DFT results

Compound  System  Functional  Remark  Result
bare monoclinic ZrO2(-111)  Cl atom (in Cl5W; bonded to W; Cl-W 2.27 Å; one of 2 alike) of reacted WCl6 (split into Cl5W (on O and Zr) and Cl (on Zr)), coverage 0.75 per nm²  HSE06 ΔSCF on r²SCAN+rVV10 geometries  not checked against measurements; other products may be lower; less sure, as electrons probably drifted into a level that the hole pulls down  ΔBE(Cl 2p3/2) vs. Cl bonded to W in WCl6(g) -0.96 eV
bare Ge(100) slab with p(2×2) dimer buckling  Cl atom (in Cl2Ge; bonded to Ge, and to Ge of the surface; one of 2 alike) of reacted GeCl4 (split into Cl2Ge (on Ge) and 2 × Cl (on Ge)), surface coverage 0.78 nm⁻²  HSE06 ΔSCF on r²SCAN+rVV10 geometries  not checked against measurements; other products may be lower  ΔBE(Cl 2p3/2) vs. Cl bonded to Ge in GeCl4(g) -2.81 eV